DFT results

compound, symmetry, system, method, remark, ΔE_sub [eV]
orthorhombic sodium calcium vanadium oxide (NaCaVO₄), Cmcm, "Ti dopant on a vanadium site (Ti_{V}), 1 in 4", HSE06 hybrid DFT, doubtful: it includes the strain energy of another functional's geometry, 1.97
tetragonal intermetallic Cu₉GaAl₂, P4/mmm, "Pb dopant on an Al site (PbAl), 1 in 8", DFT (PBEsol), -, 2.21